mBEEF run on CdZn6S7 (R3m) (remark: doubtful: it includes the strain energy of another functional's geometry) finished: formation energy per atom = -0.85 eV atom⁻¹
HSE06 run on WMoPt2 (Pmmm) finished: formation energy per atom = -0.23 eV atom⁻¹
r²SCAN+D3(BJ)-ATM run on Nb2Rh (I4/mcm) finished: formation energy per atom = -0.29 eV atom⁻¹
HSE06 run on HfNb2 (Cmmm) finished: formation energy per atom = 0.08 eV atom⁻¹